Calculated properties

Q: What does DFT (PBE) give for monoclinic GaAlO3?
A: The effective mass of electrons is 0.31 m_e.

Task: estimate the DFT (PBE) result for Mo3Fe3N (space group Fd-3m) (-3% axial strain in the [110] direction) (remark: not the ground state; doubtful).
Answer: tension-positive uniaxial stress -9.390 GPa